SnGe₄SiN₈ (R3m) / HISS / calculated direct band gap: 3.445 eV